Computed values

Task: estimate the PBEsol result for the (112̄0) Ga₂PAs surface [P3m1, trigonal] (3.9-Å-thick slab).
Answer: electron affinity 3.8 eV

Task: estimate the r2SCAN result for the (11-20) surface of In4GaAs5 [R3m] (8.5 Å film).
Answer: electron affinity 3.9 eV

Q: What does PBE give for the (11-20) surface of GaAlSb2 [P3m1] (4.4 Å film)?
A: The electron affinity is 3.8 eV.

Q: What does vdW-DF give for a two-dimensional (2D) nanosheet of SnSb₂Te₄?
A: The electron affinity is 4.2 eV.